At the GGA-PBE level, CdSeO3 (space group Pnma) (+2.4% biaxial strain in the (010) plane, other dimensions held) shows an E_strain of 7.533 meV/atom and a ⟨σ∥⟩ (tension positive) of 3.187 GPa.
At the PET-OMAD-S (machine-learned potential) level, Nb2WC3 (space group P-3m1) (under biaxial strain of +1% in the (0001) plane) shows an E_strain of 2.371 meV/atom and a ⟨σ∥⟩ (tension positive) of 3.587 GPa.
At the PET-MAD-S 1.6 (machine-learned potential) level, lanthanum copper oxysulfide (space group P4/nmm) (+1.5% uniaxial strain parallel to [110]) shows an E_strain of 1.336 meV/atom and a σ_uniaxial (tensile > 0) of 1.681 GPa.
According to EAM (force field), Ag2W3 (space group Fmmm) (under biaxial strain of -1.2% in the (100) plane) has an E_strain of 4.191 meV/atom and a ⟨σ∥⟩ (tension positive) of -3.367 GPa.